Within DFT-PBEsol, orthorhombic Re$_{2}$K$_{4}$OCl$_{10}$ (Fmmm) (remark: not the ground state) is found to have a cell parameter a of 9.893 Å, a lattice constant b of 9.918 Å and a cell length c of 17.59 Å.
The (110) surface of In3As2Sb (Cmc21) (13.0 Å film) was studied in HISS, where its calculated bandgap equals 1.5 eV.
Within r2SCAN+SOC, the hexagonal intermetallic BaCuBi (11$\bar{2}$0) surface (P$\bar{6}$m2) (film thickness 9.3 Å) is found to have an electron affinity χ of 2.7 eV.
The (100) surface of B2NP (P-4m2) (7.2 Å film) was studied in BEEF-vdW, where its ionization potential (IP) equals 5.2 eV.
Neutral antisite Al on the Au sublattice (Al$_{\mathrm{Au}}$) (13-fold site) in triclinic intermetallic MgAu$_{8}$Al$_{2}$ (P$\bar{1}$) (33-site supercell) was studied in HSE12s, where its DOS within ~0.4 eV of E$_{F}$ equals 0.201 states/eV per atom.
Within DFT-PBEsol, Cd substituting for Si in alpha-cristobalite SiO2 (P41212) (1 in 8) is found to have a total spin magnetic moment of the cell of 2 Bohr magnetons and a largest on-site spin moment of 0.310 Bohr magnetons.
Within DFT-PBEsol, the (010) surface of CoSn4 (Ccce) (17.2 Å film) (remark: doubtful) is found to have a DOS within ~0.2 eV of E$_{F}$ of 0.395 states/eV per atom.
Ru substituting for In in Ni3In (Pm-3m) (1 in 8) was studied in DFT-PBEsol, where its cell parameter a equals 3.663 Å, its average distance from the dopant site to its 12 nearest neighbors equals 2.507 Å and its ΔV$_{atom}$/V$_{atom}$ equals -1.630 %.